Task: estimate the PBE0-D3(BJ)/SMD//B3LYP-D4 result for aqueous-phase Si–C bond cleavage by H2O in a Si(OSiH₃)₃-CH₃ cluster model of low-k organosilicate glass (pure water, 3 explicit water molecules added, via the associative pathway) (remark: this method missed its lab check; a structure keeps a stray imaginary mode).
Answer: Gibbs free energy of the intermediate (adduct) relative to the separated reactants at 25 °C 98.7 kJ/mol

Q: What does ωB97M-V/SMD//B3LYP-D4 give for the aqueous cleavage of the Si-C bond of Si(OH)F2-CH2SiH3 (a cluster model of SiC or SiCO) by acid hydrolysis with H3O⁺ (3 further explicit waters, etchant at 1 mol/L, associative path) (remark: this method missed its lab check; a structure keeps a stray imaginary mode; probably too high, as the hydronium must stay beside the bond)?
A: The Gibbs free energy of the intermediate (adduct) relative to the separated reactants at 25 °C is 57.5 kJ/mol.